compound, symmetry, system, method, remark, substitution energy E_sub [eV]
Mn3Rh2Se8, C2/m, "Mo substituting for Mn (site 1 of 2), 1 in 6", DFT-LDA, not the ground state; doubtful: it includes the strain energy of another functional's geometry, 1.0